First-principles data

## MgZnO2 [Pna21]
HSE results
theoretical band gap: 3.87 eV
experimental value: Mg0.5Zn0.5O (alloy): band gap 4.5 eV (film, metastable solid solution)

## KSrAuTe [P4/mmm]
HSE results
theoretical band gap: 2.37 eV

## Hg2CdTeS2 [Cc]
HSE results
theoretical band gap: 0.62 eV

## Ba3Pt4Au11 [P-62m, hexagonal]
r²SCAN results
theoretical band gap: 0.00 eV